DFT results

[DFT (r2SCAN)] MgPt5Ge (P4/mmm), (100) surface, top layer a half layer of MgPt2, then Pt3Ge: outer atoms move out from slab middle (Mg) = -0.09 Å, outer atoms move out from slab middle (Pt) = -0.09 Å
[DFT (r2SCAN)] InGaZnO4 (P2/m), Zn-vacancy pair (ZnGa–VIn), ordered alloy structure (remark: Zn_Ga–v_In can rearrange into a lower defect): binding energy (positive if they attract) (Zn_Ga(-1) + v_In(-2) → Zn_Ga–v_In(-3)) = -0.48 eV